Calculated properties

crystal	case	method	remark	result
pristine α-Al2O3(1-102)	surface Al atom (bonded to 5 O, and to Br of the adsorbate; 0.1 Å below the adsorbate-free surface's top heavy atom) beside reacted HBr (split into Br (on Al) and H (on O)), adsorbed at an areal density of 0.82/nm²	r²SCAN ΔSCF on r²SCAN+rVV10 geometries	its lab check passed, but had no case like this; its calibration, in a metal, may not carry over; other products may be lower	Al 2p3/2 binding energy (referenced to the vacuum level of the adsorbate-free surface, calibrated to one measured line) 79.21 eV
bare AlN(10-10)	surface Al atom (bonded to 4 N, and to Ga of the adsorbate; 1.0 Å below the adsorbate-free surface's top heavy atom) beside reacted GaEt3 (split into C4H10Ga (on Al and N) and C2H5 (on Al)), coverage 1.08 per nm²	HSE06 ΔSCF on r²SCAN+rVV10 geometries	its lab check passed, but had no case like this; its calibration, in a metal, may not carry over; other products may be lower	Al 2p3/2 binding energy (referenced to the vacuum level of the adsorbate-free surface, calibrated to one measured line) 77.64 eV
bare Al(111)	surface Al atom (bonded to 5 Al, and to O and C of the adsorbate; 0.4 Å above the adsorbate-free surface's top heavy atom) beside reacted Mo(CO)6 (split into C6MoO5 (on Al) and O (on Al)), coverage 0.91 per nm²	PBEsol ΔSCF on r²SCAN+rVV10 geometries	its lab check passed, but had no case like this; other products may be lower	Al 2p3/2 BE (vs. EF, one-point calibration to experiment) 72.88 eV; ΔBE(Al 2p3/2) vs. the substrate peak 0.24 eV
α-cristobalite SiO2(101) slab terminated by 2.4 Me3SiO and 2.4 OH groups per nm² of surface	Al atom (bonded to H and 2 C, and to O of the surface) of intact adsorbed AlHMe2, adsorbed at an areal density of 0.61/nm²	r²SCAN ΔSCF on r²SCAN+rVV10 geometries	its lab check passed, but had no case like this; one of several forms of this termination; its calibration, in a metal, may not carry over	Al 2p3/2 binding energy (referenced to the vacuum level of the adsorbate-free surface, calibrated to one measured line) 77.53 eV